Crystal & Symmetry & System & Theory & Ionization potential [eV] \\
\hline
tetragonal ScGeTaO6 & No. 102 & (100) facet, 7.0 Å film & HSEsol & 8.77 \\
monoclinic Pd2SeS3 & No. 7 & freestanding sheet, 1 layer & r2SCAN & 5.46 \\
rhombohedral europium oxyfluoride & - & (0001) facet, 12.8 Å film & r2SCAN & 6.05 \\
tetragonal Bi2MgO6 & No. 136 & (001) facet, 9.8 Å film & LAK & 7.10 \\
tetragonal ZnLiRbO2 & No. 119 & (100) facet, 7.0 Å film & r2SCAN+D3(BJ) & 4.55 \\
monoclinic Sc5Y2N7 & No. 12 & (100) facet, 10.2 Å film & HISS+SOC & 3.58 \\
monoclinic MoWSe2Te2 & No. 8 & freestanding sheet, 1 layer & optB88-vdW & 5.01 \\
fergusonite gadolinium niobate & - & (110) facet, 4.8 Å film & PBEsol & 6.07 \\
La2GeI2 & R-3m & sheet, 1 layer & r2SCAN+D3(BJ)-ATM & 5.07 \\
SnFr2I4 & - & film, in (100) orientation,, about 9 Å thick (on the ordered crystal's own axes), with Br for the outermost I & HISS & 5.18 \\
rhombohedral Ga2RaBr6 & No. 146 & freestanding sheet, 1 layer & mTASK & 7.18 \\
hexagonal TlBaSb & No. 186 & (10-10) facet, 12.6 Å film & vdW-DF3-opt2 & 3.48 \\